DFT results

## gas-phase reaction [ZnH(SMe)]2 → 2 ZnH(SMe)
a collision-limit estimate on PBE0-D3(BJ) results
remark: not checked against measurements
maximum possible log10 k∞ at 200 °C, k∞ in s⁻¹: 5.5
maximum possible log10 k∞ at 300 °C, k∞ in s⁻¹: 7.8
maximum possible log10 k∞ at 400 °C, k∞ in s⁻¹: 9.4

## gas-phase reaction SiH2(OH2) → SiH2 + H2O
a collision-limit estimate on r2SCAN-D4//PBE0-D3(BJ) results
remark: not checked against measurements
maximum possible log10 k∞ at 200 °C, k∞ in s⁻¹: 8.6
maximum possible log10 k∞ at 300 °C, k∞ in s⁻¹: 9.9
maximum possible log10 k∞ at 400 °C, k∞ in s⁻¹: 10.8

## gas-phase reaction Fe(CO)4(CNMe) → Fe(CO)4 + CNMe, CNMe: methyl isocyanide
a collision-limit estimate on ωB97M(2)//PBE0-D3(BJ) results
remark: not checked against measurements; far from the other functionals; a ground state's spin is unsure
maximum possible log10 k∞ at 200 °C, k∞ in s⁻¹: -12.0
maximum possible log10 k∞ at 300 °C, k∞ in s⁻¹: -6.6
maximum possible log10 k∞ at 400 °C, k∞ in s⁻¹: -2.8

## gas-phase reaction SiMe3Et → SiMe3 + Et
a collision-limit estimate on PBE0-D3(BJ) results
remark: not checked against measurements
maximum possible log10 k∞ at 200 °C, k∞ in s⁻¹: -19.0
maximum possible log10 k∞ at 300 °C, k∞ in s⁻¹: -12.3
maximum possible log10 k∞ at 400 °C, k∞ in s⁻¹: -7.5

## the gas-phase reaction MoCl3(NMe2)2 → MoCl3(NMe2) + NMe2
a collision-limit estimate on CCSD(T)//PBE0-D3(BJ) results
remark: not checked against measurements
maximum possible log10 k∞ at 200 °C, k∞ in s⁻¹: -3.6
maximum possible log10 k∞ at 300 °C, k∞ in s⁻¹: 0.4
maximum possible log10 k∞ at 400 °C, k∞ in s⁻¹: 3.2

## gas-phase reaction GeCl3I → GeCl3 + I
a collision-limit estimate on CCSD(T)//PBE0-D3(BJ) results
remark: not checked against measurements
maximum possible log10 k∞ at 200 °C, k∞ in s⁻¹: -10.7
maximum possible log10 k∞ at 300 °C, k∞ in s⁻¹: -5.9
maximum possible log10 k∞ at 400 °C, k∞ in s⁻¹: -2.5

## the gas-phase reaction LaCp2(NiPr2) → LaCp2 + NiPr2
a collision-limit estimate on ωB97M-V//PBE0-D3(BJ) results
remark: not checked against measurements
maximum possible log10 k∞ at 200 °C, k∞ in s⁻¹: -20.2
maximum possible log10 k∞ at 300 °C, k∞ in s⁻¹: -13.2
maximum possible log10 k∞ at 400 °C, k∞ in s⁻¹: -8.3

## gas-phase reaction Ge(OtBu)4 → Ge(OtBu)3 + OtBu
a collision-limit estimate on ωB97M-V//PBE0-D3(BJ) results
remark: not checked against measurements
maximum possible log10 k∞ at 200 °C, k∞ in s⁻¹: -22.1
maximum possible log10 k∞ at 300 °C, k∞ in s⁻¹: -14.5
maximum possible log10 k∞ at 400 °C, k∞ in s⁻¹: -9.1

## gas-phase reaction BF2Cl → BFCl + F
a collision-limit estimate on PBE0-D3(BJ) results
remark: not checked against measurements
maximum possible log10 k∞ at 200 °C, k∞ in s⁻¹: -57.7
maximum possible log10 k∞ at 300 °C, k∞ in s⁻¹: -44.6
maximum possible log10 k∞ at 400 °C, k∞ in s⁻¹: -35.3

## gas-phase reaction SiH3(OEt) → SiH3 + OEt
a collision-limit estimate on ωB97M-V//PBE0-D3(BJ) results
remark: not checked against measurements
maximum possible log10 k∞ at 200 °C, k∞ in s⁻¹: -31.5
maximum possible log10 k∞ at 300 °C, k∞ in s⁻¹: -22.6
maximum possible log10 k∞ at 400 °C, k∞ in s⁻¹: -16.4

## gas-phase reaction AsCl2(NCO) → AsCl2 + NCO
a collision-limit estimate on ωB97M-V//PBE0-D3(BJ) results
remark: not checked against measurements
maximum possible log10 k∞ at 200 °C, k∞ in s⁻¹: -16.1
maximum possible log10 k∞ at 300 °C, k∞ in s⁻¹: -10.1
maximum possible log10 k∞ at 400 °C, k∞ in s⁻¹: -5.8

## gas-phase reaction [Zr(SiH3)4]2 → 2 Zr(SiH3)4
a collision-limit estimate on PBE0-D3(BJ) results
remark: not checked against measurements; a species has a lower, rearranged form
maximum possible log10 k∞ at 200 °C, k∞ in s⁻¹: -26.4
maximum possible log10 k∞ at 300 °C, k∞ in s⁻¹: -17.5
maximum possible log10 k∞ at 400 °C, k∞ in s⁻¹: -11.3